hexagonal Ca1 In2 La1 Rh4 (P-6m2), (11-20) slab, 9.1 Å slab; HSE (remark: doubtful: it includes the strain energy of another functional's geometry); surface energy 1.14 J/m2
monoclinic Al5 Ga2 N7 (C2/m), (001) slab, 12.8 Å slab; PET-MAD-S 1.6+D3(BJ) (machine-learned potential); surface energy 2.15 J/m2
tetragonal Al4 Ir5 Mo1 (P4/mmm), (101) slab, 11.4 Å slab; PET-MAD-S 1.6 (machine-learned potential); surface energy 2.87 J/m2
tetragonal Co2 Sn1 Zr2 (P4/mbm), (100) slab, 3.5 Å slab; HSE (remark: doubtful: it includes the strain energy of another functional's geometry); surface energy 1.92 J/m2
tetragonal Ga2 In1 La1 Pt1 (P4/nmm), (100) slab, 6.6 Å slab; optB88-vdW (remark: doubtful: it includes the strain energy of another functional's geometry); surface energy 1.04 J/m2
CrB-type LaGa (Cmcm), (100) surface, 6.7 Å film; PET-MAD-S 1.6 (machine-learned potential); surface energy 1.05 J/m2
tetragonal Ca1 Hf1 Ni2 (P4/mmm), (110) slab, 6.8 Å slab; GGA-PBEsol; surface energy 1.28 J/m2
rhombohedral Co1 Ni2 Zn1 (R-3m), (10-10) slab, 5.8 Å slab; HSE (remark: doubtful: it includes the strain energy of another functional's geometry); surface energy 1.24 J/m2